First-principles data

crystal  space group  system  lab value  functional  remark  result
tetragonal ScAg2  I4/mmm  (110) surface plane, slab thickness = 12.6 Å  -  r²SCAN  -  mean density of states in a window of roughly ±0.2 eV centred on EF 0.611 states/eV per atom
ScRu  -  (110) slab, ~9 Å thick  -  PBEsol  -  mean density of states in a window of roughly ±0.2 eV centred on EF 0.949 states/eV per atom
orthorhombic Ti2HgSn  Pmmm  -  -  PBEsol  -  mean density of states in a window of roughly ±0.2 eV centred on EF 0.795 states/eV per atom; average Fermi velocity 2.909 10⁵ m/s
WC-type MoN  P-6m2  (11-20) surface, 10.0 Å film  -  r²SCAN  -  mean density of states in a window of roughly ±0.2 eV centred on EF 0.461 states/eV per atom
hexagonal ZrMoP  P-62m  (10-10) surface plane, slab thickness = 11.9 Å  -  PBE  doubtful  mean density of states in a window of roughly ±0.2 eV centred on EF 0.560 states/eV per atom
orthorhombic osmium diboride  Pmmn  (100) surface plane, slab thickness = 7.2 Å  -  PBE  -  mean density of states in a window of roughly ±0.2 eV centred on EF 0.306 states/eV per atom
CdI2-type iron diiodide  -  -  ordered moment 3.7 μB (CdI2 type, for Fe)  r2SCAN+rVV10  not the ground state  mean density of states in a window of roughly ±0.2 eV centred on EF 0.886 states/eV per atom; average Fermi velocity 1.407 10⁵ m/s; DOS spin polarization near EF -100 %; largest single-site spin moment (m_max) 3.505 μB
TiNbGe2Si2  C2  -  -  revPBE  -  mean density of states in a window of roughly ±0.2 eV centred on EF 0.280 states/eV per atom
Li2AgCd  -  (100) slab, ~11 Å thick ({110} of the parent cubic lattice), outermost Ag replaced by Cu  -  PBEsol  doubtful  mean density of states in a window of roughly ±0.2 eV centred on EF 0.402 states/eV per atom
Ni3Sn4  C2/m  (001) surface, 10.2 Å film  -  r²SCAN  -  mean density of states in a window of roughly ±0.2 eV centred on EF 0.576 states/eV per atom
orthorhombic CSi2  Imma  -  -  PBEsol  -  mean density of states in a window of roughly ±0.2 eV centred on EF 0.293 states/eV per atom
tetragonal CaPd2Ge2  I4/mmm  (100) surface plane, slab thickness = 6.5 Å  -  PBE  -  mean density of states in a window of roughly ±0.2 eV centred on EF 0.593 states/eV per atom
orthorhombic HfTiB2  Pmn21  (100) surface plane, slab thickness = 9.4 Å  -  PBEsol  -  mean density of states in a window of roughly ±0.2 eV centred on EF 0.585 states/eV per atom
SrPd2BiP  I4mm  (110) surface, 6.6 Å film  -  optB88-vdW  -  mean density of states in a window of roughly ±0.2 eV centred on EF 0.411 states/eV per atom
orthorhombic FeCoAs2  Pmn21  -  -  PBE  doubtful  mean density of states in a window of roughly ±0.2 eV centred on EF 0.349 states/eV per atom
WMo2  -  (001) film, about 13 Å thick ({110} on the underlying cubic axes), with Ru for the outermost Mo  -  PW91  -  mean density of states in a window of roughly ±0.2 eV centred on EF 1.153 states/eV per atom
monoclinic Hf3Zr2  C2/m  -  -  PBE  -  mean density of states in a window of roughly ±0.2 eV centred on EF 0.867 states/eV per atom
tetragonal LaB5P  P4mm  -  -  PBE  -  mean density of states in a window of roughly ±0.2 eV centred on EF 0.280 states/eV per atom
CoNiSi4  P4/mmm  -  -  PBE  -  mean density of states in a window of roughly ±0.2 eV centred on EF 0.198 states/eV per atom
monoclinic Mn2SiGe  P21  (100) surface plane, slab thickness = 4.6 Å  -  PBEsol  -  mean density of states in a window of roughly ±0.2 eV centred on EF 0.663 states/eV per atom; DOS spin polarization near EF -8.09 %; largest single-site spin moment (m_max) 2.701 μB
orthorhombic manganese monophosphide  Pnma  -  -  r²SCAN  -  mean density of states in a window of roughly ±0.2 eV centred on EF 0.996 states/eV per atom
fluorite-type titanium(II) hydride  -  (110) surface plane, slab thickness = 4.7 Å  -  PBEsol  -  mean density of states in a window of roughly ±0.2 eV centred on EF 0.569 states/eV per atom
niobium hemicarbide  -  (10-10) slab, ≈8 Å thick, Nb → Ti substitution at the outermost Nb sites  -  LDA  -  mean density of states in a window of roughly ±0.2 eV centred on EF 0.993 states/eV per atom; largest single-site spin moment (m_max) 0.000 μB
δ′-dititanium nitride  -  (001) surface plane, slab thickness = 6.6 Å  -  LDA  -  mean density of states in a window of roughly ±0.2 eV centred on EF 0.684 states/eV per atom